We ran r²SCAN+rVV10 on monoclinic C₈H₁₆FeN₄Na₂O₄S₂ in P2₁/c and found that its effective electron mass at 13° to the c direction is 4.6 m₀, its electron effective mass at 13° from the normal to the bc plane is 9.7 m₀ and its electron mass parallel to the b-axis is 14 m₀. When monoclinic Hf₃Ca₂S₈ in C2/m is calculated with r2SCAN, the effective electron mass at 9° to the c direction is 0.63 m₀, the electron mass parallel to the b-axis is 0.73 m₀ and the electron effective mass at 9° from the normal to the bc plane is 1.2 m₀. When tetragonal Ni₂Hf₂Sb in P4/mbm is calculated with r2SCAN, the unscreened plasma frequency is 3.15 eV, the rms electron group velocity at EF is 4.40 ×10⁵ m/s, the ρλ is 23.4 ×10⁻¹⁶ Ω m², the ħω_p,min is 2.40 eV, the largest intraband plasma frequency is 4.26 eV and the ρ0λ along the best axis is 13.7 ×10⁻¹⁶ Ω m². We ran r²SCAN+rVV10 on the 121Sb nuclear gamma resonance (NGR) spectrum of tetragonal AuSmSb₂ in P4/nmm and found that its average isomer shift relative to InSb is -0.42 mm/s. We ran r2SCAN on orthorhombic AuSi in Cmcm and found that its bulk resistivity times mean free path along the axis where the product is largest is 347 ×10⁻¹⁶ Ω m². When orthorhombic CoErSi in Pnma is calculated with r2SCAN, the 5d-projected local density of states at the Fermi level per eV per erbium atom is 0.57, the 3d-projected local density of states at the Fermi level per eV per cobalt atom is 0.81 and the 3p-projected local density of states at the Fermi level per eV per silicon atom is 0.40. We ran r2SCAN on rhombohedral Ga₂Ir₇Y₃ in R3̄m and found that its DOS at the Fermi level is 0.58 per eV per atom. We ran r2SCAN on MnPd9In2 in P4/mmm and found that its bulk modulus is 161 GPa. When triclinic C₁₀H₇F₃O₃ in P1̄ is calculated with r²SCAN+rVV10, the band gap pressure coefficient is -106 meV/GPa, the calculated dE_g/d ln V is 1.35 eV, the calculated direct band gap deformation potential ∂Eg,dir/∂ln V is 1.33 eV and the bulk modulus (K) is 12.7 GPa. When orthorhombic BiPd₂Ba in Pmmn is calculated with r²SCAN+rVV10, the unscreened plasma frequency is 3.45 eV, the rms electron group velocity at EF is 5.20 ×10⁵ m/s, the ρλ is 23.4 ×10⁻¹⁶ Ω m², the ħω_p,min is 1.73 eV, the largest intraband plasma frequency is 4.68 eV and the ρ0λ along the best axis is 13.6 ×10⁻¹⁶ Ω m². We ran r2SCAN on orthorhombic UCoTlS₃ in Cmcm and found that its mean Bader effective charge QB of Tl is 0.67 e, its mean Bader effective charge QB of Co is 0.62 e, its mean Bader effective charge QB of U is 2.00 e and its mean Bader effective charge QB of S is -1.10 e. When C8H14S4 in P-1 is calculated with r²SCAN+rVV10, the electron effective mass at 22° from the normal to the bc plane is 1.7 m₀, the effective electron mass at 14° to the c direction is 2.4 m₀ and the me* at 2° from the (010) plane normal is 49 m₀. When Ca2Pd3O8 in C2/m is calculated with HSE06, the calculated energy gap is 2.8 eV. We ran r2SCAN on tetragonal AlNi₄Ca₂Ge₃ in P4̄m2 and found that its mean Bader effective charge QB of Ca is 1.39 e, its mean Bader effective charge QB of Ni is -0.75 e, its mean Bader effective charge QB of Al is 1.53 e and its mean Bader effective charge QB of Ge is -0.43 e. We ran r²SCAN+rVV10 on tetragonal BeCs₃Br₅ in I4/mcm and found that its calculated energy gap is 5.2 eV. We ran r2SCAN on GaMo₂C MAX phase and found that its spectral reflectance R(λ) at 450 nm is 44 %, its spectral reflectance R(λ) at 550 nm is 41 %, its spectral reflectance R(λ) at 633 nm is 58 % and its spectral reflectance R(λ) at 650 nm is 60 %.